DFT results

GGA-PBEsol run on VZn3 (space group Pm-3m) finished: calculated band gap = 0.00 eV